Calculated properties

| Formula | Symmetry | System | Functional | Result |
|---|---|---|---|---|
| Fe4VTi3 | P4/mmm, no. 123 | - | MACE-MPA-0 (machine-learned potential) | lowest zone-center optical phonon frequency (negative if imaginary) 93.77 cm^-1 |
| Mo6WTa2(001) surface | C2/m, no. 12 | 9.8 Å thick layer | PET-OMAD-S (machine-learned potential) | surface energy per unit area 3.31 J/m^2 |
| CuAl2-type NiTa2 | I4/mcm, no. 140 | Li-for-Ni substitution, 1 of 8 replaced | r2SCAN | lattice parameter a 6.192 Å; lattice constant c 4.847 Å; average nearest-neighbor distance at the 10-coordinate dopant site 2.606 Å; volume change per atom 0.191 % |
| ZrHfLaKO6 | Cm, no. 8 | - | r2SCAN | electron effective mass 0.59 m0 |
| YCuPb | P63mc | (10-10) surface, 7.9 Å film | HSE06 | calculated energy band gap 0.00 eV |
| Co3Zr2Si4 | P21/c, no. 14 | Ta-for-Zr substitution, 1 of 8 replaced | MACE-MPA-0 (machine-learned potential) | ΔE_sub 0.86 eV |
| GaCsBr4 | Pnma, no. 62 | neutral missing Br atom (site 1 of 3), simulation box of 24 atoms | optB88-vdW | calculated largest energy gap near the Fermi level 1.397 eV; calculated ε(lowest unoccupied) − ε(highest occupied) 0.431 eV |
| TaCo8 | I4/mmm | - | PBEsol | c13 195.6 GPa; c33 341.4 GPa; c44 153.2 GPa; maximum local spin moment 1.369 μ_B; Poisson's ratio (Voigt–Reuss–Hill average) 0.298; polycrystalline longitudinal sound velocity 5.993 km s⁻¹ |